First-principles data

compound	space group	theory	remark	result
TaCl5	C2/m	rev-vdW-DF2	has imaginary modes	closest Cl–Cl separation 3.252 angstrom; nearest Cl–Ta separation 2.273 angstrom
β-PdCl2	-	rev-vdW-DF2	has imaginary modes	closest Cl–Cl separation 3.275 angstrom; nearest Cl–Pd separation 2.328 angstrom; closest Pd–Pd separation 3.296 angstrom